Simulation summary

r2SCAN meta-GGA gives C54 TiSi2(001) with 3.8 O atoms per nm², deposited at random and annealed (mean of 2 samples, 157 Å² surface cell, with a the shortest axis and c the longest) (remark: the bare face reconstructs in this cell) an average interfacial Si-O bond length (added atoms to substrate) of 1.73 Å and an average interfacial Ti-O bond length (added atoms to substrate) of 1.97 Å.